formula, case, functional, remark, result
near-interface Si dangling bond with two O and one Si back-bonds at SiO2 on Si(111), "1.4 Å into the amorphous SiO2 from interface 1, total charge 0, reaction: Si-H → bare Si + H in a nearby bond", r²SCAN, one path at one site in one model; the same calculation in HSE06 missed its lab check, forward barrier 3.33 eV
"an As dangling bond (backed by one As, one Ga and one In) near the interface of Al2O3 on As-terminated In0.5Ga0.5As(001)", "1.3 Å into the In0.5Ga0.5As from interface 1, the upper As-terminated (001) face of In0.5Ga0.5As against Al2O3, total charge 0, reaction: among the atoms of As-H + HCl, a step that breaks As-H and As-H and forms H-H", r2SCAN+rVV10, one path at one site in one model; a more direct path may be much lower; not checked against measurements, forward barrier 1.80 eV; reverse barrier 1.04 eV